Simulation summary

Li₂SnTeO₆ in P3̄1c | r²SCAN | mass density 4.92 g cm⁻³ | formation energy with respect to competing phases 62 meV atom⁻¹ | cohesive energy of the solid 4.26 eV per atom
BaCaFeF₇ in P2₁/c | r2SCAN+U | mass density 4.26 g cm⁻³ | formation energy with respect to competing phases 27 meV atom⁻¹
Fe₈PdGa₇Te₈O₄₈ in C2 | HSE06 | mass density 6.17 g cm⁻³ | formation energy with respect to competing phases 79 meV atom⁻¹
pyrite FeS2 in Pa-3, no spin | r2SCAN+rVV10 | mass density 5.10 g cm⁻³ | cohesive energy of the solid 4.26 eV per atom [experiment: FeS2 (pyrite, Pa-3): density = 5.013 g/cm³ (X-ray density), cohesive energy = 3.92 eV per atom]
CaZnTi₂O₆ in R3 | r²SCAN | mass density 4.43 g cm⁻³ | formation energy with respect to competing phases 31 meV atom⁻¹ | cohesive energy of the solid 6.02 eV per atom
CaGa₂O₄ in P2₁ | r²SCAN | mass density 4.29 g cm⁻³ | formation energy with respect to competing phases 14 meV atom⁻¹ | cohesive energy of the solid 5.18 eV per atom
4H-SrMnO3 in P63/mmc | r2SCAN+U | mass density 5.42 g cm⁻³ | formation energy with respect to competing phases -30 meV atom⁻¹
Cu2CdGeTe2Se2 in C2 | r2SCAN+rVV10 | mass density 5.93 g cm⁻³ | formation energy with respect to competing phases 21 meV atom⁻¹ | cohesive energy of the solid 3.30 eV per atom
chalcopyrite BeGeAs₂ | optB86b-vdW | mass density 4.83 g cm⁻³ | formation energy with respect to competing phases -55 meV atom⁻¹
ordered Sn₀.₀₆₂₅Si₀.₉₃₇₅F₄ in P4̄3m | rev-vdW-DF2 | mass density 2.26 g cm⁻³ | formation energy with respect to competing phases 13 meV atom⁻¹
Cr8Hf7SnF48 in I4/mmm | r2SCAN+U | mass density 4.06 g cm⁻³ | formation energy with respect to competing phases 71 meV atom⁻¹
W₁₅Mo₁₆Cr in F4̄3m | r²SCAN | mass density 14.42 g cm⁻³ | formation energy with respect to competing phases 24 meV atom⁻¹ | cohesive energy of the solid 6.64 eV per atom | total DOS at the Fermi energy 0.40 per eV per atom
ZrZn₃ in P6₃/mmc | LDA | mass density 7.88 g cm⁻³ | formation energy with respect to competing phases -21 meV atom⁻¹ | total DOS at the Fermi energy 0.39 per eV per atom
AlVMoO₇ in Pnma | r²SCAN | mass density 3.38 g cm⁻³ | formation energy with respect to competing phases 1 meV atom⁻¹ | cohesive energy of the solid 5.92 eV per atom
HfTa₄As₄ in I4/m | r²SCAN | mass density 11.69 g cm⁻³ | formation energy with respect to competing phases 138 meV atom⁻¹ | cohesive energy of the solid 6.09 eV per atom | total DOS at the Fermi energy 0.41 per eV per atom
LaCu3 in Cmcm | r²SCAN | mass density 7.73 g cm⁻³ | formation energy with respect to competing phases 24 meV atom⁻¹ | cohesive energy of the solid 4.04 eV per atom | total DOS at the Fermi energy 0.51 per eV per atom
Ag₈In₈Te₁₅Cl in C2 | HSEsol | mass density 5.85 g cm⁻³ | formation energy with respect to competing phases 50 meV atom⁻¹
SrSc₂Te₄ in Pnma | r2SCAN+rVV10 | mass density 5.32 g cm⁻³ | formation energy with respect to competing phases -7 meV atom⁻¹ | cohesive energy of the solid 4.53 eV per atom
Yb₅Si₃ in P6₃/mcm | r²SCAN | mass density 7.82 g cm⁻³ | formation energy with respect to competing phases 54 meV atom⁻¹ | cohesive energy of the solid 3.62 eV per atom | total DOS at the Fermi energy 2.70 per eV per atom [experiment: density = 8.682 g/cm³ (X-ray)]
nitratine (NaNO₃) | r²SCAN | mass density 2.32 g cm⁻³ | cohesive energy of the solid 3.88 eV per atom [experiment: density = 2.261 g/cm³ (soda niter, from X-ray cell), cohesive energy = 1795.4 kJ/mol (enthalpy of atomisation at 298 K)]
pyrochlore La2Hf2O7 in Fd-3m | r²SCAN | mass density 7.95 g cm⁻³ | formation energy with respect to competing phases -69 meV atom⁻¹ | cohesive energy of the solid 7.54 eV per atom [experiment: density = 7.84 g/cm³ (pyrochlore)]
MoGa₂₆As₂₇ in F4̄3m | r²SCAN | mass density 5.30 g cm⁻³ | formation energy with respect to competing phases 45 meV atom⁻¹ | cohesive energy of the solid 3.31 eV per atom | total DOS at the Fermi energy 0.00 per eV per atom
Ag2SiTe2Se in Cmc21 | r²SCAN | mass density 5.63 g cm⁻³ | formation energy with respect to competing phases 62 meV atom⁻¹ | cohesive energy of the solid 3.06 eV per atom
Fe₃CoIn in Cm | r²SCAN | mass density 8.46 g cm⁻³ | formation energy with respect to competing phases 175 meV atom⁻¹ | cohesive energy of the solid 4.15 eV per atom | total DOS at the Fermi energy 0.49 per eV per atom
ZnAs in Pbca | r²SCAN | mass density 6.00 g cm⁻³ | formation energy with respect to competing phases 23 meV atom⁻¹ | cohesive energy of the solid 2.37 eV per atom
Ba₂MnO₄ in I4/mmm | r²SCAN | mass density 6.41 g cm⁻³ | formation energy with respect to competing phases 30 meV atom⁻¹ | cohesive energy of the solid 5.32 eV per atom
TiNbIr₂ in P4/mmm | r²SCAN | mass density 14.13 g cm⁻³ | formation energy with respect to competing phases 95 meV atom⁻¹ | cohesive energy of the solid 7.05 eV per atom | total DOS at the Fermi energy 0.82 per eV per atom
Lu₁₆NbV₁₅O₆₄ in I4̄m2 | r²SCAN | mass density 6.31 g cm⁻³ | formation energy with respect to competing phases 9 meV atom⁻¹ | cohesive energy of the solid 6.66 eV per atom
Ti₅S₈ in C2/m | r²SCAN | mass density 3.49 g cm⁻³ | formation energy with respect to competing phases 2 meV atom⁻¹ | cohesive energy of the solid 5.23 eV per atom | total DOS at the Fermi energy 0.39 per eV per atom
TmNi₂P₂ in I4/mmm | r²SCAN | mass density 8.53 g cm⁻³ | total DOS at the Fermi energy 0.28 per eV per atom
CsMn(SCN)₃ in P2₁/c | r2SCAN+rVV10 | mass density 2.54 g cm⁻³ | formation energy with respect to competing phases 186 meV atom⁻¹ | cohesive energy of the solid 4.92 eV per atom
Ca₃GeN in Pm3̄m | r2SCANh | mass density 3.12 g cm⁻³ | formation energy with respect to competing phases 9 meV atom⁻¹